{"compound": "bare, unpassivated (0001) surface of the α polymorph of Al2O3", "system": "surface Al atom (bonded to 3 O, and to O of the adsorbate; 0.3 Å above the adsorbate-free surface's top heavy atom) beside intact adsorbed MeOH, coverage 0.73 per nm²", "method": "HSE06 ΔSCF on r2SCAN+rVV10 geometries", "core-level Al 2p3/2 binding-energy shift (relative to the substrate's own line) [eV]": -0.01}
{"compound": "bare RuAl(110)", "system": "surface Al atom (bonded to 6 Ru and 4 Al, and to Ga of the adsorbate; 0.1 Å below the adsorbate-free surface's top heavy atom) beside intact adsorbed GaEt3, coverage 1.00 per nm²", "method": "r2SCAN ΔSCF on r2SCAN+rVV10 geometries", "remark": "its lab check passed, but had no case like this; partly dissociated, with a bond stretched by over 18%; at best metastable, as a reacted form is lower", "core-level Al 2p3/2 binding-energy shift (relative to the substrate's own line) [eV]": 0.16, "initial-state part of the Al 2p3/2 shift (relative to the substrate's own line) [eV]": 0.32, "final-state (screening) part of the Al 2p3/2 shift (relative to the substrate's own line) [eV]": -0.16}